{"compound": "SrV2O5", "space_group": "Pmmn", "system": "Cr substituting for V, 1 in 8", "method": "PBEsol", "remark": "doubtful: it relaxed to a cell whose proportions differ from the given one's by over 8%", "substitution energy E_sub [eV]": 1.83}
{"compound": "orthorhombic OsMn₄Ge", "space_group": "#65", "method": "r2SCAN+rVV10", "electronic density of states near the Fermi level (within about 0.4 eV) [states/eV per atom]": 0.657, "near-EF spin polarization [%]": 1.06, "largest local magnetic moment (spin contribution) [μB]": 3.459}